DFT results

When anatase TiO2 with 2 B for Ti and 1 O vacancy in 16 formula units (lowest arrangement found, stress-free, space group P-1) is calculated with PBEsol (remark: not checked against measurements), the calculated energy band gap is 2.3 eV.

We ran r2SCAN ΔSCF on r2SCAN+rVV10 geometries on an O atom (in C4H12NO3Si; bonded to H and O; donating an H bond to O) of the adsorbed product of the step O-SiMe2(NMe2)* + O3 → O-SiMe(NMe2)(CH2-OOOH)* (earlier: SiMe2(NMe2)2 binds at O-H and loses NMe2 as HNMe2) on α-cristobalite SiO2(101) with 4.9 single silanols per nm² (coverage 0.61 per nm²) (remark: its lab check passed, but had no case like this; the product may have lower forms) and found that its initial-state component of the O 1s binding energy shift with respect to the substrate line is 1.64 eV.